At the r2SCAN+U level, AlH6O12U3 in R-3, #148 shows a largest site-resolved magnetic moment of 0.85 μB, a net magnetization of 0.00 T and an energy advantage of parallel spin alignment over the best alternative arrangement of -8 meV per magnetic atom.
At the DFT (r2SCAN) level, MnNi2Zr in Fm-3m, #225 shows a largest site-resolved magnetic moment of 3.99 μB, a net magnetization of 1.02 T, a magnitude of the spin polarization at the Fermi level of 9 % and an energy advantage of parallel spin alignment over the best alternative arrangement of 11 meV per magnetic atom.
At the DFT (r2SCAN) level, Li3RuRh in R3m (remark: the magnetic order is undecided) shows a largest site-resolved magnetic moment of 0.78 μB, a net magnetization of 0.08 T, a magnitude of the spin polarization at the Fermi level of 19 % and an energy advantage of parallel spin alignment over the best alternative arrangement of 1 meV per magnetic atom.
According to hybrid DFT (HSE06), BaO6SrTc2 in P4/mmm, #123 has a largest site-resolved magnetic moment of 1.57 μB, a net magnetization of 0.00 T and an energy advantage of parallel spin alignment over the best alternative arrangement of -385 meV per magnetic atom.
According to DFT (r2SCAN), kotoite-type nickel orthoborate (remark: the magnetic order is undecided) has a largest site-resolved magnetic moment of 1.67 μB.
At the DFT (r2SCAN) level, CoMg2Ni3 in R-3m, #166 shows a largest site-resolved magnetic moment of 1.85 μB, a net magnetization of 0.42 T, a magnitude of the spin polarization at the Fermi level of 49 % and an energy advantage of parallel spin alignment over the best alternative arrangement of 94 meV per magnetic atom.
Experimentally, Cr2O3 (R-3c) has an ordered moment of 2.76 μB (for Cr, extrapolated to 0 K). At the r2SCAN+U level, Cr2O3 in R-3 shows a largest site-resolved magnetic moment of 2.47 μB, a net magnetization of 1.39 T and an energy advantage of parallel spin alignment over the best alternative arrangement of 7 meV per magnetic atom.
At the DFT (r2SCAN) level, HgNi4Y in F-43m, #216 (remark: the magnetic order is undecided) shows a largest site-resolved magnetic moment of 0.23 μB, a net magnetization of 0.10 T, a magnitude of the spin polarization at the Fermi level of 36 % and an energy advantage of parallel spin alignment over the best alternative arrangement of 3 meV per magnetic atom.
According to DFT (r2SCAN), NdFeNi3B in P6/mmm (remark: 4f moments left out) has a largest site-resolved magnetic moment of 2.99 μB, a net magnetization of 0.48 T, a magnitude of the spin polarization at the Fermi level of 35 % and an energy advantage of parallel spin alignment over the best alternative arrangement of 14 meV per magnetic atom.
At the r2SCAN+U+rVV10 level, KNiFeCl6 in P21/m shows a largest site-resolved magnetic moment of 3.99 μB, a net magnetization of 0.00 T and an energy advantage of parallel spin alignment over the best alternative arrangement of -133 meV per magnetic atom.
At the DFT (r2SCAN) level, BeNU2 in Cmcm, #63 (remark: the magnetic order is undecided) shows a largest site-resolved magnetic moment of 1.77 μB, a net magnetization of 0.00 T, a magnitude of the spin polarization at the Fermi level of 0.0 % and an energy advantage of parallel spin alignment over the best alternative arrangement of -1 meV per magnetic atom.
According to DFT (r2SCAN), NaCrH4 in R3 has a largest site-resolved magnetic moment of 2.06 μB, a net magnetization of 0.00 T and an energy advantage of parallel spin alignment over the best alternative arrangement of -224 meV per magnetic atom.